Calculated properties

r²SCAN+U, with HSE06's ε∞ predicts that rhombohedral NpWO₆ in R3̄ has a low-frequency dielectric constant of 129.2.
r²SCAN+rVV10 gives orthorhombic Ag₂HgCl₄(111) in Cmmm a surface energy per unit area of 0.29 J m-2.
hybrid DFT (HSE06) predicts that tetragonal IrZnTl₂ in P4₂/mnm has a calculated bandgap energy of 0.09 eV.
hybrid DFT (HSE06) gives PbSnS2 in Pmc21 a calculated minimum direct band gap of 1.58 eV.